Calculated properties

- Sr₂ScRuO₆ (R3̄), N_O center, sublattice concentration 1/18: r²SCAN (remark: not the ground state) lattice constant a 5.659 Å, lattice constant c 13.85 Å, mean distance from the doped site to its 2 nearest neighbours 1.993 Å, change in volume per atom 0.472 %
- Hf2MnIr (P4/mmm), Co substituting for Ir, 1 in 8: r²SCAN lattice constant a 3.194 Å, lattice constant c 6.394 Å, mean distance from the doped site to its 8 nearest neighbours 2.788 Å, change in volume per atom -0.433 %